Computed values

NaIn2S3 (Immm), (011) surface
functional: r²SCAN+rVV10
surface energy: 0.44 J/m2